{"formula": "Si: the Si(001) surface with 1 Ge, 1 O, 1 Si and 3 H added, structure 1aa37b", "xc": "PBEsol", "energy change from the start [eV]": 0.16}